According to HSE, a defect pair of the hydrogen interstitial and scandium replacing magnesium (H_{i}–Sc_{Mg}) in rock-salt magnesium oxide (charge +1, spin 1/2, about C3v symmetry, nucleus: Mg with 6 O at 2.06 to 2.14 Å, 3.62 Å from the atom with the most spin, mean of 6 alike) (remark: this charge is never the stable one) has a magnesium-25 quadrupole coupling constant eQV_zz/h of -1.91 MHz, an EFG asymmetry parameter η of 0.35 and an integrated spin magnetization in the atom's Voronoi volume of 0.002 electrons.